DFT results

## ZnMoNb2 (space group P4/mmm, tetragonal), -0.75% [110] uniaxial strain
optB88-vdW results
remark: doubtful
mean Fermi velocity ⟨v_F⟩: 4.044 10⁵ m/s